compound & space group & functional & remark & energy of mixing from Ni2AlGe3 and Ni2AlSi3 in the C2221 structure [meV/atom] \\
\hline
ordered Ni$_2$AlSi$_{2.5}$Ge$_{0.5}$ & P1 & DFT (LDA) & doubtful: it includes the strain energy of another functional's geometry & 3.376 \\